Simulation summary

Y3GeN2 (C2/m), neutral vacant nitrogen site; r2SCAN; vacancy-induced change in total magnetic moment: 0.00 μB
AgGe3Te4 (Pm), neutral vacant tellurium site; r2SCAN; vacancy-induced change in total magnetic moment: 0.00 μB
SnHgAg2SeS3 (P1), neutral vacant selenium site; r²SCAN+rVV10; vacancy-induced change in total magnetic moment: 0.00 μB
ScInTe3 (R3m), neutral Te vacancy; r²SCAN+rVV10; vacancy-induced change in total magnetic moment: 0.00 μB